At the ωB97M-V/SMD//B3LYP-D4 with no outer waters level, aqueous [Co(C7H6N2)(H2O)5]²⁺ (octahedral, quartet, ligand bound by 1 ring N, protonated at ring N; ligand, in any protonation state: benzimidazole) shows a Co-N(ring) bond order (Wiberg) of 0.23, a min. Co–O(aqua) Wiberg bond order (WBO) of 0.15 and a highest Wiberg bond index (WBI) between Co and a coordinated water molecule of 0.16.

At the HSE06 level, a Re_Ga center in gallium nitride (spin-polarized, total moment 0 μB at charge state +4 and 1 μB at charge state +3) (remark: an unsure charge correction; such barriers missed their lab check, and real ones can be far lower) shows a non-radiative electron-capture barrier by Marcus theory, starting from charge state +4 of 2.36 eV, a classical barrier for hole capture at charge state +3 (configuration-coordinate diagram) of 0.07 eV and a Marcus barrier for valence-band hole capture by the +3 charge state of 0.07 eV.

According to ωB97M-V//r2SCAN+rVV10, Br2 adsorbed on Si0.5Ge0.5(100)-(2×1), with one H on each dimer atom (coverage 0.82 per nm², reacted: split into Br (on Ge) and Br (on Si), 1 Br-Br bond opened) (remark: not checked against measurements; one random arrangement of the alloy; other products may be lower) has a reactive adsorption energy relative to the gas-phase molecule (negative = exothermic) of -2.79 eV.

At the r2SCAN level, a Ga atom (bonded to 4 O at 1.81 to 1.88 Å) (the higher in coupling of 2 such) in amorphous In-Ga-O with In:Ga = 2:1 (melt-quench model no. 2, without defects) (remark: such values missed their lab check; a learned potential made the glass) shows a NQCC C_Q for Ga-71 of 30.5 MHz and a quadrupolar asymmetry of 0.26.

At the transition-state theory on ωB97M-V//r2SCAN+rVV10 level, the reaction O-H* + SiH2I2 → O-SiH2I* + HI (first ligand exchange) on amorphous SiO2 with 4.1 OH per nm² (1.45 nm² cell) (remark: r2SCAN+rVV10 missed its lab check on barriers; one patch of a glass that a learned potential made) shows a lg(k/s⁻¹), adsorbed state → TS, at 300 °C of 3.2 and a lg(k/s⁻¹), adsorbed state → TS, at 400 °C of 4.4.

According to LAK on r2SCAN geometries, an In atom (bonded to 6 O; 3.95 Å from the defect) at an O vacancy (charge +2; the missing O was bonded to 3 Ga; nearest metals Ga at 2.5 Å, Ga at 2.6 Å, Ga at 2.8 Å, Zn at 3.5 Å and Ga at 3.6 Å) in non-crystalline In–Ga–Zn oxide with [In]:[Ga]:[Zn] = 1:2:1 (remark: such values missed their lab check, which had only other elements; a learned potential made the glass; includes a lasting rearrangement of the glass) has a nuclear quadrupole interaction constant C_Q(¹¹⁵In) of 195 MHz.

At the PBE0-D3(BJ)//ωB97X-D3(BJ) level, the gas-phase ion-pair formation e⁻ + MgH(NMe2) → MgH⁺ + NMe2⁻ + e⁻ (remark: not checked against measurements) shows a thermodynamic threshold energy at 0 K of 9.37 eV.

According to a collision-limit estimate on r2SCAN-D4//PBE0-D3(BJ) with Lindemann falloff, the gas-phase reaction SiH3Cl → SiH3 + Cl (remark: not checked against measurements) has a decadic logarithm of the maximum rate coefficient in s⁻¹ at 300 °C in 100 Pa of N2 of -25.7.

According to rev-vdW-DF2, Ti(CH3NCH2)(N(CH3)2)Cl2 adsorbed on Si-terminated C54-TiSi2(111) has a shortest Ti–Si bond length between adsorbate and surface of 2.57 Å, a nearest-neighbour distance from adsorbate Ti to surface Ti of 3.06 Å, a shortest C–Si bond length between adsorbate and surface of 1.94 Å, a shortest C–Ti bond length between adsorbate and surface of 2.58 Å, a shortest N–Si bond length between adsorbate and surface of 1.82 Å and a shortest Cl–Ti bond length between adsorbate and surface of 2.62 Å.

At the ωB97M-V/SMD//B3LYP-D4 with 12 explicit outer waters level, the reaction [Cu(C3H2O4)(H2O)3](aq) ⇌ [Cu(C3H2O4)(OH)(H2O)2]⁻(aq) + H⁺(aq) (ligand, in any protonation state: malonate) (remark: this method missed its lab check; the method's mean absolute error on like measurements is 1.6 log units) shows a dissociation constant (pKa, 25 °C) of 9.6 and a ΔrG⦵(25 °C) of 54.6 kJ mol⁻¹.

According to r2SCAN+rVV10, the reaction HfCp(NMe2)3 → Hf(C5H5)(NMe2)2* + NMe2* (HfCp(NMe2)3 = (cyclopentadienyl)tris(dimethylamido)hafnium) at a full inhibitor layer of iodoethane (bound by EtI → C2H4* + I* + ½ H2; 2.7 per nm²) on clean (110) surface of tungsten (1.48 nm² of surface per supercell) (remark: not checked against measurements; the inhibitors move aside, over an unknown barrier) has an ETS relative to the separated reactants of 1.48 eV, a surface reaction barrier starting from the adsorbed state of 2.25 eV, a transition-state energy difference between the inhibited and uninhibited surfaces (inhibited − uninhibited, each at its best site) of 4.45 eV and an energy change of reaction from isolated reactants to adsorbed products of -0.16 eV.

According to r2SCAN-D4//PBE0-D3(BJ), the gas-phase reaction CH3C(NH)NH2 → CH3CN + NH3 (remark: not checked against measurements) has a reaction enthalpy at 298 K of 49.2 kJ mol⁻¹.

According to harmonic transition-state theory on RPBE//rev-vdW-DF2, the reaction CH2NC* → CHNC* + H* on Ru(0001) has a decadic logarithm of the forward rate coefficient in s⁻¹ at 200 °C of 7.2, a decadic logarithm of the forward rate coefficient in s⁻¹ at 300 °C of 8.1, a decadic logarithm of the forward rate coefficient in s⁻¹ at 400 °C of 8.8 and a log10 of the reverse rate constant in s⁻¹ at 300 °C, per site at unit coverages of 8.4.

At the r2SCAN+rVV10 level, a rocksalt (RS) Al0.67Sc0.33N supercell with substitutional doping of 4.17 Ca per 100 cations and 4.17 O per 100 anions (zero external stress, random alloy modelled by one Al30Sc16Ca2N46O2 SQS) (remark: the same calculation in HSE06 missed its lab check) shows a theoretical band gap (counting any defect levels) of 1.82 eV.

According to HSE06, interstitial O in a stack of monoclinic HfO2(010) between TiN(001) electrodes (4.1 Å from the electrode's outer plane at interface 1, in the monoclinic HfO2, 9.4×10¹³ per cm²) (remark: one site in one model; includes another atom's leaving its site) has a Bader electron transfer from the defect to the electrode of -0.90, a d_min of the O atom (bond to Hf) of 1.92 Å and a Q_Bader(O) of -1.26 e.

At the PBEsol level, rock-salt ScBi [Fm-3m] (r2SCAN structure) (remark: without dispersion, so weakly bound layers or chains may lie too far apart) shows a ρλ at constant λ of 41.9 ×10⁻¹⁶ Ω m².